Calculated properties

At the PET-MAD-S 1.6+D3(BJ) (machine-learned potential) level, rhombohedral Cd2Mg3STe4 (R3m) (remark: without LO-TO splitting) shows a highest optical phonon frequency at Γ of 304 cm-1.

According to HSE, SnGe (R-3m) (at 1 GPa) has a density of electronic states g(E) within roughly 0.2 eV on either side of the Fermi level of 0.103 states/eV per atom.